Calculated properties

The Mg(Ga)-v(P) complex in gallium monophosphide (charge -1, spin 1/2, about Cs symmetry, nucleus: P with 4 Ga at 2.35 to 2.38 Å, 2.38 Å from the atom with the most spin, mean of 2 alike) was studied in HSE06 (remark: the isotropic part lacks core polarization), where its smallest-magnitude principal value of the ³¹P hyperfine tensor equals 115 MHz, its intermediate-magnitude principal value of the ³¹P hyperfine tensor equals 118 MHz and its ³¹P principal hyperfine coupling constant (largest in magnitude) equals 173 MHz.